DFT results

* Au_3 on F-terminated TiN(111), F filling every site of the next N layer, lowest in energy among the heaped or upright isomers: r2SCAN+rVV10 (remark: an idealized termination) shortest Au-Au distance within the cluster 2.52 Å, shortest distance to a surface F atom 2.37 Å, net Bader charge on the cluster 0.05 e, net Hirshfeld spin moment on the cluster 0.8 μB, adhesion energy against the free cluster frozen in this shape (positive if bound) 0.65 eV